First-principles data

GGA-PBE predicts that Al4As3PO16 [I-4] has an AlAsO4–AlPO4 mixing energy (I-4 endmembers as reference) of 1.995 meV atom⁻¹.
PBE+D3 gives Al2AsPO8 [I-4] an AlAsO4–AlPO4 mixing energy (I-4 endmembers as reference) of 1.557 meV atom⁻¹.
GGA-PBE predicts that Al4AsP3O16 [I-4] (remark: doubtful: it includes the strain energy of another functional's geometry) has an AlAsO4–AlPO4 mixing energy (I-4 endmembers as reference) of 2.197 meV atom⁻¹.